1. NbTiC2 (P4/mmm): PBEsol lattice constant a 3.102 Å, lattice constant c 4.363 Å, density 6.518 g/cm³, mean distance to the nearest neighbour 2.182 Å